Simulation summary

With B3LYP-D4/C-PCM with no outer waters, we obtain for aqueous [Fe(C6H5O7)(OH)(H2O)2]⁻ (octahedral, sextet, ligand bound by 1 alcohol O and 2 carboxyl O, protonated at carboxyl O; ligand, in any protonation state: citrate) a bond length from Fe to the ligand's alcohol O of 1.937 Å, a shortest bond length from Fe to the ligand's carboxyl O of 2.055 Å, a longest bond length from Fe to the ligand's carboxyl O of 2.080 Å, a bond length from Fe to hydroxide of 1.881 Å, a shortest bond length from Fe to water of 2.177 Å and a longest bond length from Fe to water of 2.183 Å.